1. pristine TiN(100), reaction MoCl5 → MoCl4* + Cl* at a full inhibitor layer of methanethiol (bound by MeSH → CH3S* + ½ H2; 6.2 per nm²), less one molecule per cell,, in-plane cell area 1.78 nm²: rev-vdW-DF2//r2SCAN+rVV10 (remark: not checked against measurements; other bonds change too) reaction energy to the adsorbed products, relative to the separated reactants -1.79 eV
2. amorphous SiO2 between Ru(0001) electrodes with 1.1 more O per nm², O atom (bonded to 1 Si at 1.64 Å and 2 Ru at 2.17 to 2.24 Å; 1.7 Å into the amorphous SiO2 from the electrode's outer plane) in a stack: r2SCAN ΔSCF (remark: atoms' shifts narrowly missed their lab check; one small model of the interface; the shift's zero is unsure by a few tenths of an eV) O 1s core-level shift with respect to the mean binding energy in a-SiO2 3–5.5 Å from the metal -1.79 eV
3. anatase (titanium(IV) oxide), fluorine in an interstitial position (F(i)), in the lowest-lying minimum on its diffusion path: GGA-PBEsol (remark: a rival form or path lies close; not checked against measurements) relaxation volume ΔV_rel of the +1 charge state, Fermi energy at the valence band edge 5.3 Å3, ΔV_rel (q = +1, E_F = E_C) 4.1 Å3
4. a Si vacancy near the interface of nitrided SiO2 on 4H-SiC(11-20), 2.2 Å into the 4H-SiC from interface 1: TASK (remark: one site in one model; the defect moves or rebonds away from this site; includes a wider rearrangement of the stack; the same calculation in HSE06 missed its lab check) ε(+2/+1) − E_VBM, 4H-SiC 0.60 eV, ε(+1/0) − E_VBM, 4H-SiC 1.40 eV, ε(0/-2) − E_VBM, 4H-SiC 1.73 eV
5. boron nitride (space group #216), under (111)[11-2] shear, all other stress components relaxed: r²SCAN E_strain at shear strain γ = 21% 242.8 meV atom⁻¹, E_strain at shear strain γ = 24.5% 318.2 meV atom⁻¹, E_strain at shear strain γ = 28% 399.3 meV atom⁻¹, E_strain at shear strain γ = 30.6% 463.8 meV atom⁻¹, E_strain at shear strain γ = 31.5% 483.2 meV atom⁻¹, E_strain at shear strain γ = 32.4% 500.3 meV atom⁻¹
6. single gas-phase pair of neutral C and Os atoms, lowest electronic state found, classical scattering, repulsive part of the potential, C projectile on a stationary Os target, lab-frame energy: scalar-relativistic r2SCAN (remark: not checked against measurements) S_n at 106 eV 30.3 eV Å², S_n at 319 eV 56.5 eV Å², S_n at 1063 eV 95.1 eV Å², S_n at 3189 eV 134 eV Å²
7. thermal ALD of NiSi2 on Si-terminated NiSi2(111) from NiCl2, then SiH3N(CH3)2, doses: 10 Pa for 2 s then 100 Pa for 10 s, with 5 s purges: a mean-field microkinetic model on rev-vdW-DF2 (worse than guessing on published processes) (remark: this model missed its lab check; growth from the precursor alone may be false; some by-products' volatility is assumed; saturation is unsure, as dense layers rebuild the surface; the precursor would condense; a dose's limit may be the assumed depth at some temperatures; near this end, growth may be false, as a reactant would probably just condense) lower limit of the ALD temperature window (scanned from 50 to 400 °C) 150 °C, highest temperature of the ALD window, scanned from 50 to 400 °C 275 °C
8. monoclinic hafnium(IV) oxide (space group #14), molybdenum at the hafnium position (MoHf), q = +2, without phonon-carrier scattering, orientational average: HSE06 (partly with r2SCAN force constants) + T-matrix and Boltzmann transport (remark: the same calculation in r2SCAN missed its lab check on dopants that give free carriers; the defect's scattering is probably a little low; the host's anharmonic force constants fit less well than usual) critical defect density n_c for a 10% loss of lattice thermal conductivity (LTC) at 300 K 7.9e+19 cm^-3